Within r²SCAN, rhombohedral Ga2In3P3Sb2 (No. 160) (+1% uniaxial strain parallel to [1-100]) (remark: without LO-TO splitting) is found to have an ω_max(Γ) of 353 cm⁻¹.
Within MACE-MPA-0 (machine-learned potential), monoclinic ZnBa2O2Br2 (No. 12) is found to have a polycrystalline shear modulus in the Voigt-Reuss-Hill approximation of 11.59 GPa, an isotropic Young's modulus in the Voigt–Reuss–Hill (VRH) scheme of 30.94 GPa, a polycrystalline Poisson's ratio ν (Hill average) of 0.334, a speed of sound (longitudinal, polycrystalline) of 3.102 km/s, a polycrystalline transverse sound velocity of 1.548 km/s and a ΘD (elastic) of 174.4 K.
Heusler InCu2Y was studied in WC, where its density of electronic states g(E) within roughly 0.2 eV on either side of the Fermi level equals 0.356 states/eV per atom and its avg. Fermi velocity vF equals 6.730 10⁵ m/s.
Within PBEsol+U, orthorhombic VCa3O4 (No. 65) (remark: not the ground state) is found to have an average volume per atom of 12.5 Å³/atom.
GeSiC2 (P-6m2) (+1% uniaxial strain along [11-20]) was studied in r²SCAN+D3(BJ), where its min. optical phonon freq. at Γ (imag. as negative) equals 48.51 cm⁻¹.
Within PBEsol, monoclinic Ti4S3O3 (No. 5) is found to have a bulk modulus K of 108 GPa.
hexagonal Ni3Pd3GeSi2 (No. 174) was studied in PBEsol, where its formation energy per atom equals -0.63 eV per atom.
Ga6P2AsSb3 (P3m1) was studied in PET-MAD-S 1.6 (machine-learned potential), where its formation energy per atom equals -0.30 eV per atom.